amorphous Ga-Zn oxide (Ga:Zn = 1:5), O atom (bonded to 1 Ga and 2 Zn; 3.79 Å from the defect) at interstitial H (charge -1; as H on metal; nearest metals Zn at 1.6 Å, Zn at 1.8 Å, Zn at 1.9 Å, Zn at 3.3 Å and Zn at 3.4 Å)
functional: r2SCAN
remark: such values missed their lab check; a learned potential made the glass; usually not the lowest form at this charge
nuclear quadrupole coupling constant C_Q of ¹⁷O: 5.39 MHz
electric field gradient asymmetry parameter: 0.57

CO3²⁻ dissolved in water, singlet; ligand, in any protonation state: carbonate
functional: B3LYP-D4/C-PCM with no outer waters
largest harmonic wavenumber: 1358 cm⁻¹

H-adsorbed NiSi(010) (21.3 atoms/nm² on the bare surface, Pnma setting with b shortest), cell area 1.13 nm²
functional: rev-vdW-DF2//r2SCAN+rVV10
remark: a rebuilt layer, which a real surface needn't reach; the starting surface has a lower form
WF: 4.76 eV
work function change relative to the unmodified surface: -0.11 eV

ion-pair production in the gas phase (e + Al(O2CH)3 → Al(O2CH)2⁺ + O2CH⁻ + e)
functional: CCSD(T)//ωB97X-D3(BJ)
remark: not checked against measurements
thermodynamic threshold (T = 0 K): 8.65 eV